Within r2SCAN, RbLi2Br3 in Cmc2_1, #36 is found to have a V/N of 31.3 Å3/atom.